| Compound | Space group | Theory | Pu–N nearest-neighbor distance [Å] | Li–S nearest-neighbor distance [Å] |
|---|---|---|---|---|
| rhombohedral LiNPuS | #166 | DFT-r2SCAN | 2.24 | 2.38 |